First-principles data

With r²SCAN+rVV10, we obtain for Ba₄CuRh in #10 a formation energy of -0.07 eV per atom. With RPA+ on HSE06's orbitals, we obtain for Inᵢ migration in zincblende cadmium(II) telluride (3+ charge state) (remark: In r2SCAN a form with the displaced host atom further from the guest, or the host further rearranged, lies up to 0.6 eV below the lowest compact form; this method missed its lab check) a migration barrier (in all three dimensions) of 0.97 eV. Calculations on the (001) surface of Bi2Mo3O12 in P21/c (ending in O over Bi (out of BiO), O (out of BiO), O, MoO2 and O, from the bulk band edges) with HSE06 yield an electron affinity of 3.92 eV. Calculations on the (01-12) surface of ordered Ca₂Ge₀.₅Si₀.₅ in #166 (top layer 2 Ca, then GeSi, from the bulk band edges) with r²SCAN yield an ionization potential of 2.95 eV. Calculations on the (10-17) surface of N₂SrZr in #166 (top layer a half-occupied layer of Sr, then N) with r²SCAN yield an outer atoms move out from slab middle (Sr) of 0.10 Å. Calculations on a substitutional S impurity at the As site (S_As) in ordered TiRhSb₀.₅As₀.₅ in #6 (Wyckoff site 1b, x = 0.12, y = 0.5, z = 0.87, growth conditions minimizing the defect formation energy) with r²SCAN with HSE06 band edges yield a formation energy with Fermi level in mid gap of 1.51 eV. Calculations on the (10-10) surface of CaGaSn in #194 (top layer 0.5 Ca (out of 2 Ca), then Ga (out of GaSn), Sn (out of GaSn), 1.5 Ca (out of 2 Ca) and GaSn) with r²SCAN yield an outer atoms move out from slab middle (Ca) of -0.21 Å. Calculations on a neutral Pd vacancy in Ca2PdGa in R3m (Pd-rich) with r²SCAN+rVV10 yield a unrelaxed formation energy of 1.96 eV.